First-principles data

crystal  space group  functional  net magnetic moment μ [μ_B/atom]
CsTlF3  No. 87  r2SCAN+rVV10  0.0